{"formula": "K₄Ti₂(PO₄)F₉", "sg": "P2₁/c", "xc": "r2SCAN", "volumetric mass density [g/cm³]": 2.80, "energy above the lowest-energy combination of other phases [meV atom⁻¹]": -15, "crystal binding energy relative to isolated atoms [eV per atom]": 5.05}
{"formula": "LaSF", "sg": "P4/nmm", "measured": "density 5.54 g/cm³ (tetragonal PbFCl type, 298 K, directly measured, not X-ray)", "xc": "r2SCAN", "volumetric mass density [g/cm³]": 5.51, "energy above the lowest-energy combination of other phases [meV atom⁻¹]": -43, "crystal binding energy relative to isolated atoms [eV per atom]": 6.05}
{"formula": "4H-carborundum", "measured": "density 3.21 g/cm³ (mixed 4H and 6H, ceramic, sintered with 1.5 wt% C added, about 0.6 wt% O in powder); SiC (phase not stated): cohesive energy 283 kcal/mol (heat of vaporization)", "xc": "r2SCAN", "volumetric mass density [g/cm³]": 3.22, "energy above the lowest-energy combination of other phases [meV atom⁻¹]": -299, "crystal binding energy relative to isolated atoms [eV per atom]": 6.44}
{"formula": "KNa₃WO₅", "sg": "P-1", "xc": "r2SCAN", "volumetric mass density [g/cm³]": 4.74, "energy above the lowest-energy combination of other phases [meV atom⁻¹]": 21, "crystal binding energy relative to isolated atoms [eV per atom]": 4.77}
{"formula": "Ca₅Pt₂Sn", "sg": "I4/mcm", "xc": "r2SCAN", "volumetric mass density [g/cm³]": 5.33, "energy above the lowest-energy combination of other phases [meV atom⁻¹]": -13, "crystal binding energy relative to isolated atoms [eV per atom]": 4.00, "density of states at the Fermi level [per eV per atom]": 0.51}
{"formula": "Sc₃CdO", "sg": "Pm-3m", "xc": "r2SCAN", "volumetric mass density [g/cm³]": 5.04, "energy above the lowest-energy combination of other phases [meV atom⁻¹]": -67, "crystal binding energy relative to isolated atoms [eV per atom]": 4.72, "density of states at the Fermi level [per eV per atom]": 0.45}
{"formula": "Ba2Pt2Ag", "sg": "Cmce", "xc": "r2SCAN", "volumetric mass density [g/cm³]": 9.75, "crystal binding energy relative to isolated atoms [eV per atom]": 4.34, "density of states at the Fermi level [per eV per atom]": 0.517}
{"formula": "CuTaTe₂", "sg": "P2₁/m", "xc": "r2SCAN+rVV10", "volumetric mass density [g/cm³]": 9.42, "crystal binding energy relative to isolated atoms [eV per atom]": 4.66, "density of states at the Fermi level [per eV per atom]": 0.296}
{"formula": "Rb₃TaS₄", "sg": "I-43m", "xc": "r2SCAN+rVV10", "volumetric mass density [g/cm³]": 3.71, "energy above the lowest-energy combination of other phases [meV atom⁻¹]": 54, "crystal binding energy relative to isolated atoms [eV per atom]": 4.34}
{"formula": "Zn₃S₂F₂", "sg": "I-4m2", "xc": "r2SCAN", "volumetric mass density [g/cm³]": 4.20, "energy above the lowest-energy combination of other phases [meV atom⁻¹]": 32, "crystal binding energy relative to isolated atoms [eV per atom]": 3.37}
{"formula": "Dy₅Pd₂Tl", "sg": "I4/mcm", "xc": "r2SCAN", "volumetric mass density [g/cm³]": 10.00, "energy above the lowest-energy combination of other phases [meV atom⁻¹]": 9, "density of states at the Fermi level [per eV per atom]": 0.94}
{"formula": "PbCuBr₃", "sg": "Cmcm", "xc": "r2SCAN+rVV10", "volumetric mass density [g/cm³]": 6.26, "energy above the lowest-energy combination of other phases [meV atom⁻¹]": 46, "crystal binding energy relative to isolated atoms [eV per atom]": 3.06}
{"formula": "LaScS3", "sg": "Pnma", "xc": "r2SCAN", "volumetric mass density [g/cm³]": 4.07, "energy above the lowest-energy combination of other phases [meV atom⁻¹]": -25, "crystal binding energy relative to isolated atoms [eV per atom]": 5.76}
{"formula": "Hg₂CdZnS₄", "sg": "R3m", "xc": "r2SCAN+rVV10", "volumetric mass density [g/cm³]": 6.16, "crystal binding energy relative to isolated atoms [eV per atom]": 2.61}
{"formula": "Ti₂CuSb₃", "sg": "P-4m2", "xc": "r2SCAN", "volumetric mass density [g/cm³]": 7.35, "energy above the lowest-energy combination of other phases [meV atom⁻¹]": 71, "crystal binding energy relative to isolated atoms [eV per atom]": 3.81, "density of states at the Fermi level [per eV per atom]": 0.61}
{"formula": "MAX-phase Ti₂GaC", "xc": "r2SCAN", "volumetric mass density [g/cm³]": 5.41, "energy above the lowest-energy combination of other phases [meV atom⁻¹]": -18, "crystal binding energy relative to isolated atoms [eV per atom]": 5.81, "density of states at the Fermi level [per eV per atom]": 0.31}
{"formula": "IrZn₂Ga", "sg": "F-43m", "xc": "PBE", "volumetric mass density [g/cm³]": 11.26, "energy above the lowest-energy combination of other phases [meV atom⁻¹]": 207, "crystal binding energy relative to isolated atoms [eV per atom]": 3.14, "density of states at the Fermi level [per eV per atom]": 0.37}
{"formula": "BeCo₂O₄", "sg": "P6₃mc", "xc": "r2SCAN", "volumetric mass density [g/cm³]": 5.61, "energy above the lowest-energy combination of other phases [meV atom⁻¹]": 13, "crystal binding energy relative to isolated atoms [eV per atom]": 5.31}
{"formula": "alpha-thorium disilicide", "measured": "density 7.96 g/cm³ (tetragonal, 289 K)", "xc": "PBE", "volumetric mass density [g/cm³]": 7.76, "energy above the lowest-energy combination of other phases [meV atom⁻¹]": 8, "crystal binding energy relative to isolated atoms [eV per atom]": 5.75, "density of states at the Fermi level [per eV per atom]": 0.74}
{"formula": "orthorhombic tungsten monophosphide", "measured": "density 12.06 g/cm³ (MnP type, direct density measurement)", "xc": "PBEsol", "volumetric mass density [g/cm³]": 12.50, "density of states at the Fermi level [per eV per atom]": 0.40}
{"formula": "B3 zinc monoxide", "measured": "ZnO (phase not stated): density 5.68 g/cm³ (single crystal, hexagonal, class 6mm); ZnO (wurtzite, P63mc): cohesive energy 3.76 eV per atom", "xc": "r2SCAN", "volumetric mass density [g/cm³]": 5.70, "energy above the lowest-energy combination of other phases [meV atom⁻¹]": 9, "crystal binding energy relative to isolated atoms [eV per atom]": 3.76}
{"formula": "HfAu₂", "sg": "I4/mmm", "xc": "r2SCAN", "volumetric mass density [g/cm³]": 17.27, "energy above the lowest-energy combination of other phases [meV atom⁻¹]": -45, "crystal binding energy relative to isolated atoms [eV per atom]": 5.00, "density of states at the Fermi level [per eV per atom]": 0.37}
{"formula": "LiGe₂N₃", "sg": "Cc", "xc": "r2SCAN", "volumetric mass density [g/cm³]": 4.93, "crystal binding energy relative to isolated atoms [eV per atom]": 4.36}
{"formula": "Pb₃BrF₅", "sg": "R3m", "xc": "r2SCAN", "volumetric mass density [g/cm³]": 7.74, "energy above the lowest-energy combination of other phases [meV atom⁻¹]": 54, "crystal binding energy relative to isolated atoms [eV per atom]": 3.83}